DFT results

Ge6SSe4Te (space group P3m1), neutral missing tellurium atom (v_Te), 48-atom host supercell, chemical potentials taken from the elemental phases
functional: HSE06
remark: doubtful: it includes the strain energy of another functional's geometry
defect formation enthalpy ΔHf: 1.69 eV

AlIn2N3 (space group P6_3mc), neutral missing nitrogen atom (v_N) (next to 3 Al and 1 In), 48-atom host supercell, chemical potentials taken from the elemental phases
functional: SCAN+rVV10
remark: doubtful: it includes the strain energy of another functional's geometry
defect formation enthalpy ΔHf: 3.99 eV

Al16Rh7Ti6 (space group Fm-3m), neutral magnesium at an interstitial site (Mg_i), 29-atom host supercell, chemical potentials taken from the elemental phases
functional: LDA
remark: doubtful: it includes the strain energy of another functional's geometry
defect formation enthalpy ΔHf: -0.65 eV

HfTi4N4 (space group I4/m), neutral Ti-on-Hf antisite, 36-atom cell, from the pure elements
functional: HSE06
remark: doubtful: it includes the strain energy of another functional's geometry
defect formation enthalpy ΔHf: -0.21 eV

Pt2Cu (space group P-1), neutral Cu vacancy (next to 4 Cu and 8 Pt), 36-atom cell, Pt-rich
functional: PBEsol
defect formation enthalpy ΔHf: 1.04 eV

CuMgAs (space group Pnma), neutral missing magnesium atom (v_Mg) (9-fold site), 48-atom host supercell, chemical potentials taken from the elemental phases
functional: HSE06
remark: doubtful: it includes the strain energy of another functional's geometry
defect formation enthalpy ΔHf: 1.64 eV

Ga2Mg3GeO8 (space group Cm), neutral missing oxygen atom (v_O) (site 4 of 8), 28-atom host supercell, chemical potentials taken from the elemental phases
functional: SevenNet-0 (machine-learned potential)
defect formation enthalpy ΔHf: 5.72 eV

ZnNiAs (space group P4/nmm), neutral antisite zinc on the nickel sublattice (Zn_Ni), 24-atom host supercell, chemical potentials taken from the elemental phases
functional: r2SCAN
defect formation enthalpy ΔHf: 0.93 eV

Hg3MgSe2Te2 (space group Cmm2), neutral antisite tellurium on the selenium sublattice (Te_Se), 32-atom host supercell, chemical potentials taken from the elemental phases
functional: PBEsol
defect formation enthalpy ΔHf: 0.28 eV

RhHfP (space group P31m), neutral antisite rhodium on the hafnium sublattice (Rh_Hf), 27-atom host supercell, chemical potentials taken from the elemental phases
functional: LDA
remark: doubtful: it includes the strain energy of another functional's geometry
defect formation enthalpy ΔHf: 2.64 eV

CuAu4 (space group I4/mmm), neutral missing gold atom (v_Au) (next to 12 Au), 25-site supercell, μ_Au at the Au-rich limit
functional: PET-OMAD-S (machine-learned potential)
defect formation enthalpy ΔHf: 0.59 eV

TiPt2SSe5 (space group P3m1), neutral Pt vacancy (next to 6 Se), 36-atom cell, from the pure elements
functional: rVV10
defect formation enthalpy ΔHf: 2.89 eV

PdRuZr4 (space group P4/mmm), neutral missing palladium atom (v_Pd), 24-atom host supercell, chemical potentials taken from the elemental phases
functional: PET-MAD-S 1.6 (machine-learned potential)
defect formation enthalpy ΔHf: 2.19 eV

Ga6Zn2Ba (space group P4/mmm), neutral hydrogen at an interstitial site (H_i), 36-atom host supercell, chemical potentials taken from the elemental phases
functional: r2SCAN
defect formation enthalpy ΔHf: 0.52 eV

CaFeO3 (calcium ferrate(IV)) (space group Pnma), neutral missing oxygen atom (v_O) (4-fold site), 40-atom host supercell, chemical potentials taken from the elemental phases
functional: PBEsol
defect formation enthalpy ΔHf: 2.20 eV

AlIn3N3As (space group Pm), neutral missing indium atom (v_In) (site 3 of 3), 32-atom host supercell, chemical potentials taken from the elemental phases
functional: r2SCAN+rVV10
defect formation enthalpy ΔHf: 1.75 eV